1. Pd3Au2In3 (P63/mcm), Pt substituting for Au, 1 in 8: PBEsol density of states within about 0.4 eV of the Fermi level 0.445 states/eV per atom
2. NbO8V3 (Cm): r2SCAN lattice constant a 12.26 Å, lattice constant b 3.728 Å, lattice constant c 6.594 Å, β of the conventional cell 106.6 °
3. O2Sn3Sr9 (P-3m1), calcium on the strontium site (14-fold site), 3.7% Ca substitution: HSE06 lattice constant a 7.379 Å, lattice constant c 9.047 Å, mean distance from the doped site to its 2 nearest neighbours 2.458 Å, change in volume per atom -0.572 %
4. H3Na2Rb (Immm), (100) slab, 7.6 Å slab: r2SCAN surface energy 0.32 J/m2
5. N2ScTa (P63/mmc): PET-MAD-S 1.6 (machine-learned potential) volume 10.7 Å³/atom
6. beta-AgGaO2, (100) slab, 13.6 Å slab: r2SCAN electron affinity 5.23 eV
7. Ga2Al (P4/mmm), Cd substituting for Ga, 1 in 36: MACE-MPA-0 (machine-learned potential) substitution energy 0.25 eV
8. CrCo2Zn2 (I4/mmm), neutral Zn vacancy, 25-atom cell, from the pure elements: HSE06 (remark: doubtful: it includes the strain energy of another functional's geometry) formation energy 1.49 eV